compound & case & method & remark & result \\
\hline
SiF$_3$-Si(GeH$_3$)$_3$ as a SiGe cluster model, Si-Si bond oxidized by HO$_2$⁻(aq) & multistep oxidation in 1 M etchant with 3 extra explicit solvent waters & LC-ωPBE-D3(BJ)/SMD//B3LYP-D4 & this method missed its lab check; another path, with a much lower barrier, may be taken instead & Δ‡G at 25 °C (greatest increase from the reactants or any preceding local minimum) 57.3 kJ/mol; log10 of the Eyring rate constant per bond (s⁻¹) at 25 °C and 1 M etchant 2.8 \\
hydrolysis of the Si–C bond of Si(CH$_3$)(OH)$_2$-CH$_3$ (a low-k organosilicate cluster model) in aqueous solution & 3 additional explicit waters, pure water, dissociative mechanism & ωB97M-V/C-PCM//B3LYP-D4 & this method missed its lab check & Δ‡G at 25 °C (greatest increase from the reactants or any preceding local minimum) 208.7 kJ/mol; common logarithm of the transition-state theory (TST) rate per bond per second in pure water at 25 °C -23.8 \\
neutral aqueous hydrolysis of the Si–N linkage in a Si(OSiH$_3$)(NH$_2$)$_2$-NHSiH$_3$ cluster representing silicon oxynitride & 3 additional explicit water molecules, pure water, associative pathway, not the lowest one found & PBE0-D3(BJ)/SMD//B3LYP-D4 & this method missed its lab check; ωB97M-V's Si-N barriers are far below those from measured etch rates & Δ‡G at 25 °C (greatest increase from the reactants or any preceding local minimum) 74.3 kJ/mol \\
Si–O bond cleavage in Si(OH)$_3$-OH by F⁻ in aqueous solution & 4 added explicit waters, c(etchant) = 1 mol/L, associative path instead of the lowest path located & ωB97M-V/C-PCM//B3LYP-D4 & this method missed its lab check & Δ‡G at 25 °C (greatest increase from the reactants or any preceding local minimum) 70.3 kJ/mol \\